An O atom (bonded to 3 In and 1 Ga at 1.96 to 2.23 Å) in amorphous InGaZnO4 of low density (5.53 g/cm³) (defect-free, quenched sample 8) was studied in r2SCAN with semicore states (remark: such values missed their lab check; a learned potential made the glass), where its ¹⁷O quadrupole coupling constant (C_Q) equals -1.84 MHz.